DFT results

[ωB97X-D3(BJ)] gaseous AlMe2(GeH3), name: (germyl)dimethylaluminium: Al-C distance (center to ligand) = 1.952 Å, Al-Ge distance = 2.466 Å, C-Al-C angle = 122 degrees, C-Al-Ge angle = 119 degrees
[transition-state theory on HSE06-D3(BJ)//r2SCAN+rVV10] amorphous HfO2 with 6.7 OH per nm², reaction [C2F3O2]* + Hf(NMe2)4 → NMe2* + [C2F3O2]Hf(NMe2)3* (Hf(NMe2)4 = tetrakis(dimethylamido)hafnium) at a full inhibitor layer of CF3COOH (bound by CF3COOH + OH* → C2O2F3* + H2O; 4.2 per nm²), less one molecule per cell,, 1.19 nm² cell, gas at 10 Pa (remark: not checked against measurements; from a constrained structure, not a true saddle; in the adsorbed product the ligand only bridges to the surface; one patch of a glass that a learned potential made; the constraint may raise the top; the product can fall back, so it assumes a further step that takes 1 s; with estimated vibrations): log10 of the net rate per site in s⁻¹, ignoring competing reactions (150 °C) = -18.0, log10 of the net rate per site in s⁻¹, ignoring competing reactions (250 °C) = -18.5, log10 of the net rate per site in s⁻¹, ignoring competing reactions (350 °C) = -18.9